At the DFT (PBEsol) level, CrCS [Pmn21] shows a DOS within ~0.2 eV of E_F of 0.642 states/eV per atom. According to DFT (LDA), GeSe2 [P3221] has a harmonic average of the effective mass of holes over crystal directions of 0.562 m0. At the DFT (r2SCAN) level, 1T-ZrTe2 [#164] shows an electronic DOS g(E_F) of 0.206 states/eV per atom and an average band velocity magnitude at E_F of 3.476 10⁵ m/s. At the DFT (PBE) level, Ge3Sn3N8 [P-6] shows a unit-cell edge length a of 8.512 Å, a unit cell dimension c of 3.278 Å, a mass density of 5.539 g/cm³, a mean NN distance of 1.914 Å, a distance from germanium to the closest atom in its first coordination shell of 1.851 Å and a d_max from Ge to its first coordination shell of 1.911 Å. According to LAK, Al5YN6 [#10] (remark: doubtful: it includes the strain energy of another functional's geometry) has a formation energy of -1.24 eV atom⁻¹. At the DFT (PBEsol) level, HfCe2O6 [#71] (+1% [100] uniaxial strain) shows a d_max from O to its first coordination shell of 2.821 Å and a mean transverse normal strain of -0.329 %. According to DFT (PBEsol), a nanosheet of SnZrSe4 (lattice fixed to that of ZrSnS4) has a DOS within ~0.2 eV of E_F of 0.211 states/eV per atom. At the DFT (r2SCAN) level, cubic TiPbO3 [#221] (relaxed from Pmmm) shows a ΔE (vs. Pm-3m phase) of 0.00 meV per atom. At the CHGNet 0.3.0+D3(BJ) (machine-learned potential) level, InLiPCl [#160] (under 2 GPa) shows a volume per atom of 19.6 Å³ per atom. At the DFT (PBEsol) level, ZrSi5C3Ge3 [#6] shows a volume per atom of 15.3 Å³ per atom. At the DFT (PBEsol) level, Zn2MgO3 [#44] (-1.2% [001] uniaxial strain) shows a static dielectric constant κ of 8.1. According to PET-OMat-S (machine-learned potential), MnCoLi6N4 [#23] (-1.5% (001) biaxial strain) has a volume per atom of 8.8 Å³ per atom. At the PET-MAD-S 1.6 (machine-learned potential) level, Al2Ta3Nb3 [#25] shows a bulk elastic modulus of 149 GPa. According to DFT (PBEsol), CsNS [Amm2] (remark: without LO-TO splitting) has a highest-frequency Γ mode without LO–TO splitting of 1056 cm^-1. At the DFT (PBEsol) level, HfNbTi2Si4 [Pmmm] shows a formation energy of -0.53 eV atom⁻¹. According to DFT (PBEsol), AlInTe3 [#194] has a formation energy of -0.16 eV atom⁻¹.